interface of Ge with Si1−xGex (x = 0.125) on Si0.25Ge0.75(001) by HSE06 + spin-orbit coupling -> CBM of the second layer relative to the first layer -0.632 eV, VBM of the first layer relative to the second layer 0.590 eV, calculated E_g(first layer) 0.704 eV, calculated E_g(second layer) 0.662 eV
cubic CdS(110)/monoclinic Te2O5(001) stack by r²SCAN+rVV10 -> separation work 0.557 J m-2, shortest distance across the interface 2.20 Å, interface dipole (ID) 0.240 eV
bilayer with ScOBr on top of PbBi2Te4 by r²SCAN+rVV10 -> interface binding energy 10.4 meV Å⁻², separation between the two sheets 3.65 Å, interfacial dipole shift -0.0676 eV
hexagonal V2AlC(0001)/orthorhombic Ag2SO4(001) by r²SCAN+rVV10 with HSE06 band edges (remark: this method failed a lab check: a barrier's change between two metals on one substrate) -> Schottky barrier to the conduction band 0.600 eV, Schottky barrier to the valence band 2.56 eV